Calculated properties

Formula, Space group, Functional, Result
FeCoRuSi, "F-43m, #216", r2SCAN meta-GGA, E_form -0.4 eV per atom
CsCdScO₃, "Cmcm, #63", r2SCAN meta-GGA, mh* along a 1.1 m0; effective hole mass along the crystallographic c axis 1.3 m0; hole effective mass along [010] 9.0 m0
Y₆ZnGe₂S₁₄, "P3, #143", r2SCAN meta-GGA, ΔE(VB1–VB2) 0.00 eV
RhPdCu₃, "Cm, #8", r2SCAN meta-GGA, Fermi-level DOS projected onto Rh 4d orbitals (per eV per Rh atom) 1.58; Fermi-level DOS projected onto Pd 4d orbitals (per eV per Pd atom) 0.54; Fermi-level DOS projected onto Cu 3d orbitals (per eV per Cu atom) 0.20
K₃LaCe₂S₆, "C2/m, #12", r2SCAN+rVV10, energy above the convex hull 0.0 meV atom⁻¹; cohesive energy 5.01 eV per atom; mass per unit volume 3.58 g cm⁻³
ordered Ba₀.₅Sr₀.₅Mg, "P4/mmm, #123", r2SCAN meta-GGA, bulk modulus B 18 GPa
RbTmP₄O₁₂, "P2₁/c, #14", r2SCAN meta-GGA, electron occupation of the 4p subshell per rubidium atom 6.0; band center ε_4p − E_VBM of occupied Rb states -8.06 eV; electron occupation of the 5d subshell per thulium atom 1.1; band center ε_5d − E_VBM of occupied Tm states -3.52 eV; electron occupation of the 3p subshell per phosphorus atom 1.1; band center ε_3p − E_VBM of occupied P states -5.45 eV
Rb₂NaLaCl₆, "P2₁/c, #14", HSE06 hybrid DFT, calculated minimum vertical gap between the valence and conduction bands 6.85 eV; calculated band-gap energy (incl. SOC) 6.75 eV
Ag₃BO₃ (silver orthoborate), "R32, #155", r2SCAN meta-GGA, interband imaginary permittivity ε″ at 0.5 eV 1.7; interband imaginary permittivity ε″ at 0.75 eV 3.3; interband imaginary permittivity ε″ at 1 eV 3.1; interband imaginary permittivity ε″ at 1.25 eV 2.6; interband imaginary permittivity ε″ at 1.5 eV 2.8; interband imaginary permittivity ε″ at 2 eV 3.7
HfZrTiNi4As4, Pm, r2SCAN meta-GGA, shortest Ni–As bond length 2.36 Å; shortest Ti–As bond length 2.49 Å; shortest Hf–Ni bond length 2.70 Å; shortest Zr–As bond length 2.72 Å
KFeBP2O8(OH), P21/c, r2SCAN+U shifted to the HSE06 gap, "threshold energy for direct absorption of 1 per micrometer 4.23 eV; calculated absorption edge offset above Eg 0.04 eV; threshold energy for direct absorption of 10 per micrometer 4.46 eV; α_direct at λ = 589 nm 0.00 per μm; ideal solar cell efficiency η (thickness L = 0.5 μm, direct absorption) 0.0 %"
PbMn₂F₈, "I-42m, #121", r2SCAN+U, mean atomic volume 13 Å³/atom